{"compound": "second intermediate in the aqueous cleavage of the In-O bond of In(OH)2(H2O)-OZn(OH)(H2O)2 (a cluster model of an oxide of In, Ga, Zn or Sn, such as IGZO or ITO) by F⁻", "system": "3 further explicit waters, etchant at 1 mol/L, a path on which the metal first binds the new group; at this point: with the bond whole and a new group other than water on the metal", "method": "ωB97M-V/SMD//B3LYP-D4", "Wiberg bond index (WBI) for the In-O bond to the departing group": 0.18, "intrinsic atomic orbital partial charge on the central indium atom [e]": 1.55, "q_IAO(leaving O) [e]": -0.81, "bond order (Wiberg) of the new In–F linkage": 0.40}